DFT results

* CaGeN2 in P212121: r²SCAN ΔE_f -0.79 eV per atom
* cubic ordered Hf₀.₇₅Ti₀.₂₅N in Pm3̄m, #221: r²SCAN ΔE_f -1.88 eV per atom
* tetragonal CsAl₂TaO₆ in I4₁/a, #88: HSE06 ΔE_f -2.87 eV per atom
* Mg2HgS3 in Fdd2: r²SCAN ΔE_f -1.16 eV per atom